DFT results

Task: estimate the PET-OMat-S (machine-learned potential) result for In on the Zn site in ZrTiZn4 in F-43m, No. 216 (1 out of 16).
Answer: substitution energy 0.39 eV

Task: estimate the HSE06 result for a (110) film of CaPdBi (about 7 Å thick).
Answer: theoretical band gap 0.00 eV

Task: estimate the MVS result for neutral Ba on the Pd site in BaPdP in P-6m2, No. 187 (24-atom supercell) (remark: doubtful).
Answer: density of states within about 0.4 eV of the Fermi level 0.332 states/eV per atom

Task: estimate the PET-OMAD-S (machine-learned potential) result for V3Ru3Ga2 in R3m.
Answer: lowest optical phonon at the zone centre (negative if imaginary) 114.3 cm⁻¹